formula & symmetry & system & theory & remark & result \\
\hline
HfZr2Ti2N5 & R3m & +1.5% biaxial strain in the (0001) plane, other dimensions held & vdW-DF-cx & - & density of states N(E) averaged over approximately EF ± 0.2 eV 0.394 states/eV per atom \\
AlAg & P6̄m2 & - & AM05 & - & density of states N(E) averaged over approximately EF ± 0.2 eV 0.237 states/eV per atom; average electron speed at the Fermi level 9.967 10⁵ m/s \\
AgAl3 & R-3m & on the lattice of NiAl3 & PBE & doubtful & density of states N(E) averaged over approximately EF ± 0.2 eV 0.399 states/eV per atom \\
Al₂CuPt & P2₁ & - & PBEsol & - & density of states N(E) averaged over approximately EF ± 0.2 eV 0.256 states/eV per atom \\
ordered W₀.₅Mo₀.₅NBr & P6̄m2 & under 20 GPa & LDA & - & density of states N(E) averaged over approximately EF ± 0.2 eV 0.518 states/eV per atom \\
Co₂Hf & Fd3̄m & - & PBEsol & - & density of states N(E) averaged over approximately EF ± 0.2 eV 1.325 states/eV per atom; spin polarisation in the vicinity of the Fermi level -0.04 %; largest atomic spin magnetic moment 0.234 Bohr magnetons \\
TiN & P63/mmc & - & vdW-DF-C09 & - & density of states N(E) averaged over approximately EF ± 0.2 eV 0.360 states/eV per atom \\
Au₆CSi₂ & P6̄2m & - & PW91 & - & density of states N(E) averaged over approximately EF ± 0.2 eV 0.343 states/eV per atom \\
Mn3Co3Ni2N2 & Pmmm & - & PBEsol & - & density of states N(E) averaged over approximately EF ± 0.2 eV 0.954 states/eV per atom; spin polarisation in the vicinity of the Fermi level -15.77 %; largest atomic spin magnetic moment 2.120 Bohr magnetons; energy relative to the P4̄m2 ordering -5.499 meV per atom \\
K₆SiTe & Pmmm & - & PBEsol & - & density of states N(E) averaged over approximately EF ± 0.2 eV 0.504 states/eV per atom \\
AlCuNiMo & Pmmm & -1% (001) biaxial strain & AM05 & - & density of states N(E) averaged over approximately EF ± 0.2 eV 1.019 states/eV per atom; average electron speed at the Fermi level 2.619 10⁵ m/s \\
PtCoGeSi & Pm & - & AM05 & - & density of states N(E) averaged over approximately EF ± 0.2 eV 0.240 states/eV per atom \\